DFT results

At the r2SCAN+rVV10 level, SrCa2P2 (P-3m1) shows a theoretical band gap of 1.9 eV.
According to DFT-HSE06, BaBS3 (P21/c) has a theoretical band gap of 3.7 eV.